DFT results

* V2SeP [P-6m2]: PET-OMat-S (machine-learned potential) formation enthalpy -0.6 eV per atom
* KAs4O6I [P6/mmm]: LDA formation enthalpy -1.4 eV per atom
* In2GaAlN4 [P3m1], P3m1 order with 10% unlike pairs: PET-OMAD-S (machine-learned potential) formation enthalpy -0.4 eV per atom
* W2TiVSe8 [Cmm2]: LDA (remark: doubtful: it includes the strain energy of another functional's geometry) formation enthalpy -0.5 eV per atom
* MgZnSnSiO6 [R3]: PBE formation enthalpy -2.1 eV per atom
* Ga3AlAs3Sb [Pmm2]: r²SCAN formation enthalpy -0.4 eV per atom
* PbZnS2 [P63mc]: PBE (remark: doubtful: it includes the strain energy of another functional's geometry) formation enthalpy -0.6 eV per atom
* α-GaAsO4 [P3121]: SevenNet-0 (machine-learned potential) formation enthalpy -1.5 eV per atom [expt.: formation enthalpy = -240.6 kcal/mol (298 K)]